Ta(NtBu)(NEt2)3 adsorbed on Si(110), with one H on each top Si atom, molecular adsorbate, areal density 0.60 nm⁻² | r²SCAN+rVV10 | Bader charge on the adsorbate (net, positive for electron loss): -0.02 e | adsorption-induced vacuum level shift: -0.18 eV
N adatom on Ir(211) precovered with 3.7 CHC per nm², A = 1.09 nm² | rev-vdW-DF2 (remark: the search may have missed a lower arrangement of the layer) | Bader charge on the adsorbate (net): -0.77 e | Δφ on adsorption: 0.00 eV | maximum harmonic vibrational wavenumber of the adsorbate: 559 cm^-1
Mo((CH3)3CNH2)((CH3)3CN)(NH) adsorbed on Mo/N-terminated β-Mo2N(001) | rev-vdW-DF2 | Bader charge on the adsorbate (net): -0.66 e
CH3NCH2 adsorbed on Si-terminated Mo3Si(110) precovered with 11.8 Si per nm², 1.35 nm² cell | rev-vdW-DF2 | Bader charge on the adsorbate (net): -1.33 e | Δφ on adsorption: -0.38 eV | maximum harmonic vibrational wavenumber of the adsorbate: 3011 cm^-1
I2/RhSi(011) (MnP-type, b < a < c setting, Si-terminated) with 17.7 F/nm² preadsorbed, A = 1.58 nm² | rev-vdW-DF2 (remark: the surface itself rearranges; an adsorbed state may be short-lived; only a state on top of the layer, and a chemisorbed one may have been missed; the layer has a lower arrangement that the search missed; may include a further rebuilding of the surface) | Bader charge on the adsorbate (net): 0.26 e | Δφ on adsorption: -0.47 eV | maximum harmonic vibrational wavenumber of the adsorbate: 214 cm^-1
SiH3Cl adsorbed on the CH2CHCH2-precovered (3.4 nm⁻²), Co/Si-terminated CoSi(100) surface, A = 1.17 nm² | rev-vdW-DF2 (remark: the layer rearranges into a higher form than its reference, and a lower one may exist; it may split as it lands) | Bader charge on the adsorbate (net): -0.27 e | Δφ on adsorption: 0.23 eV | maximum harmonic vibrational wavenumber of the adsorbate: 2136 cm^-1
SiH2I2 on Si-terminated tetragonal MoSi2(112) with 1.8 C6H6 nm⁻² preadsorbed, A = 1.65 nm² | rev-vdW-DF2 | Bader charge on the adsorbate (net): 0.01 e | Δφ on adsorption: -0.03 eV | maximum harmonic vibrational wavenumber of the adsorbate: 2180 cm^-1
acetic acid adsorbed on GaN(10-10), with one OH on each top Ga and one H on each top N, molecular adsorbate, areal density 1.01 nm⁻² | r²SCAN+rVV10 | Bader charge on the adsorbate (net, positive for electron loss): -0.05 e | adsorption-induced vacuum level shift: -0.19 eV
atomic Cl adsorbed on Ru/Si-terminated CsCl-type RuSi(110) precovered with 2.1 tmm per nm², 0.97 nm² cell, tmm: trimethylenemethane | rev-vdW-DF2 | Bader charge on the adsorbate (net): -0.56 e | Δφ on adsorption: 0.41 eV | maximum harmonic vibrational wavenumber of the adsorbate: 244 cm^-1
monatomic hydrogen adsorbed on the (110) facet of IrAl terminated by both Al and Ir after uptake of 7.8 chlorine adatoms per square nanometer, A = 1.02 nm² | rev-vdW-DF2 | Bader charge on the adsorbate (net): -0.26 e | Δφ on adsorption: 0.00 eV | maximum harmonic vibrational wavenumber of the adsorbate: 1988 cm^-1
atomic N adsorbed on AlN(0001), with OH on three in four of the top Al atoms and H2O on the rest, 1.00 adsorbates per nm² | r²SCAN+rVV10 (remark: the slab has an unscreened polarization field; the surface is metastable, as it has a lower form; at best metastable, as a reacted form is lower in r2SCAN+rVV10) | Bader charge on the adsorbate (net, positive for electron loss): -0.01 e | adsorption-induced vacuum level shift: 0.03 eV | size of the Hirshfeld-partitioned spin moment on the adsorbed species: 2.93 μ_B
CH3CH2OH on chd-precovered Ru(0001) (1.9 chd/nm²), 1.59 nm² cell, chd: 1,3-cyclohexadiene | rev-vdW-DF2 | Bader charge on the adsorbate (net): -0.03 e | Δφ on adsorption: 0.03 eV | maximum harmonic vibrational wavenumber of the adsorbate: 3325 cm^-1
SiHCl3 at the Si-terminated (111) surface of CoSi2 precovered by 0.7 iPr-dad per nm², 1.49 nm² cell, iPr-dad: 1,4-diisopropyl-1,4-diazabutadiene | rev-vdW-DF2 | Bader charge on the adsorbate (net): -0.07 e | Δφ on adsorption: 0.24 eV | maximum harmonic vibrational wavenumber of the adsorbate: 2218 cm^-1
CH3CH2I on Rh(111) in the presence of preadsorbed EtCp (1.9 ligands/nm²), A = 1.57 nm² | rev-vdW-DF2 | Bader charge on the adsorbate (net): 0.13 e | Δφ on adsorption: -0.17 eV | maximum harmonic vibrational wavenumber of the adsorbate: 3032 cm^-1
CCNH adsorbed on Pt(111) | rev-vdW-DF2 | Bader charge on the adsorbate (net): -0.16 e | ΔWF on adsorption, 1.29 nm² per adsorbate: -0.18 eV | maximum harmonic vibrational wavenumber of the adsorbate: 3415 cm^-1
Al(CH3)2/Al3Sc(111) adsorption system (Al/Sc-terminated, precovered with 10.3 Sc atoms nm⁻²), A = 1.16 nm² | rev-vdW-DF2 | Bader charge on the adsorbate (net): -1.35 e | Δφ on adsorption: -0.39 eV | maximum harmonic vibrational wavenumber of the adsorbate: 2998 cm^-1
SiH2I* on NiSi2(111) (Si-terminated) with 15.6 Ni per nm² pre-adsorbed, A = 1.15 nm² | rev-vdW-DF2 | Bader charge on the adsorbate (net): 0.09 e | Δφ on adsorption: -0.16 eV | maximum harmonic vibrational wavenumber of the adsorbate: 1514 cm^-1
Ru(CH3C(O)CHC(CH2)O)(acac)(CO)2 adsorbed on Al/Ru-terminated RuAl(110), acac: acetylacetonate | rev-vdW-DF2 | Bader charge on the adsorbate (net): -3.31 e | ΔWF on adsorption, 1.77 nm² per adsorbate: -0.59 eV | maximum harmonic vibrational wavenumber of the adsorbate: 3092 cm^-1
atomic Si adsorbed on Al/Cu-terminated θ-CuAl2(101) | rev-vdW-DF2 | Bader charge on the adsorbate (net): -1.30 e | ΔWF on adsorption, 1.41 nm² per adsorbate: -0.04 eV | maximum harmonic vibrational wavenumber of the adsorbate: 269 cm^-1
GaMe3 adsorbed on bare Nb(110), coverage 0.81 per nm², intact | r²SCAN+rVV10 (remark: at best metastable, as a reacted form is lower in r2SCAN+rVV10) | Bader charge on the adsorbate (net, positive for electron loss): -0.80 e | ΔΦ: -0.44 eV
Hf(CH3NCH2)(N(CH3)2)2Cp adsorbed on Si-terminated HfSi(210) (axes b < c < a) | rev-vdW-DF2 | Bader charge on the adsorbate (net): -0.60 e | ΔWF on adsorption, 2.14 nm² per adsorbate: -0.76 eV | maximum harmonic vibrational wavenumber of the adsorbate: 3185 cm^-1
adsorbed B2H6 on bare Al(111), molecular adsorbate, areal density 0.91 nm⁻² | r²SCAN+rVV10 (remark: some Bader basins are ill defined) | Bader charge on the adsorbate (net, positive for electron loss): -0.06 e
CO/amorphous HfO2 adsorption system with a bare substrate, molecular adsorbate, areal density 0.84 nm⁻² | r²SCAN+rVV10 (remark: one small patch, and a learned potential made the glass) | Bader charge on the adsorbate (net, positive for electron loss): -0.01 e | adsorption-induced vacuum level shift: -0.15 eV
SiHCl2* on NbSi2(10-12) (Si-terminated) with 5.2 I per nm² pre-adsorbed, A = 1.53 nm² | rev-vdW-DF2 | Bader charge on the adsorbate (net): -0.21 e | Δφ on adsorption: 0.19 eV | maximum harmonic vibrational wavenumber of the adsorbate: 2160 cm^-1
Rh(C2H4)2 adsorbed on the mixed aluminum/rhodium-terminated (110) face of RhAl already carrying 11.9 aluminum adatoms per square nanometer, A = 1.01 nm² | rev-vdW-DF2 | Bader charge on the adsorbate (net): -2.20 e | Δφ on adsorption: -0.41 eV | maximum harmonic vibrational wavenumber of the adsorbate: 3123 cm^-1
W(NtBu)2(NMe2)2 adsorbed on fluorinated wurtzite ZnO(10-10), with 11.9 F per nm², coverage 0.50 per nm², intact | r²SCAN+rVV10 (remark: the surface is metastable, as it has a lower form; a bond of the surface opens) | Bader charge on the adsorbate (net, positive for electron loss): 0.39 e | adsorption-induced vacuum level shift: -1.72 eV
MoOCl3 on O-precovered Mo(110) (10.7 O/nm²), A = 1.12 nm² | rev-vdW-DF2 (remark: the layer rearranges into a higher form than its reference, and a lower one may exist; an adsorbed state may be short-lived; it may split as it lands; a ligand has nearly left the adsorbed molecule; the layer has a lower arrangement that the search missed) | Bader charge on the adsorbate (net): -1.25 e | Δφ on adsorption: 0.14 eV | maximum harmonic vibrational wavenumber of the adsorbate: 534 cm^-1
OH on unpassivated TiC(100), molecular adsorbate, areal density 0.82 nm⁻² | r²SCAN+rVV10 (remark: at best metastable, as a reacted form is lower in r2SCAN+rVV10) | Bader charge on the adsorbate (net, positive for electron loss): -0.59 e | ΔΦ: 0.22 eV | size of the Hirshfeld-partitioned spin moment on the adsorbed species: 0.00 μ_B
CHF3 on fluorinated TiO2(101) (anatase) carrying 5.2 terminal F and 5.2 bridging F per square nanometre, molecular adsorbate, areal density 0.86 nm⁻² | r²SCAN+rVV10 | Bader charge on the adsorbate (net, positive for electron loss): 0.00 e | adsorption-induced vacuum level shift: -0.14 eV
SiMe2(NMe2)2 adsorbed on bare TiN(111), ending in Ti, molecular adsorbate, areal density 1.08 nm⁻² | r²SCAN+rVV10 (remark: the slab's magnetism is unchecked; the slab's magnetism is probably much exaggerated; at best metastable, as a reacted form is lower in r2SCAN+rVV10) | Bader charge on the adsorbate (net, positive for electron loss): -0.50 e | ΔΦ: -1.93 eV | size of the Hirshfeld-partitioned spin moment on the adsorbed species: 0.68 μ_B
HBr adsorbed on Ge(110)-(1×1)-H with monolayer H termination of the top Ge atoms, molecular adsorbate, areal density 0.74 nm⁻² | r²SCAN+rVV10 | Bader charge on the adsorbate (net, positive for electron loss): -0.03 e | adsorption-induced vacuum level shift: 0.24 eV
CF2 adsorbed on bare α-Al2O3(1-102), coverage 0.82 per nm², intact | r²SCAN+rVV10 (remark: at best metastable, as a reacted form is lower in r2SCAN+rVV10; a bond of the surface opens) | Bader charge on the adsorbate (net, positive for electron loss): -0.27 e | adsorption-induced vacuum level shift: 0.74 eV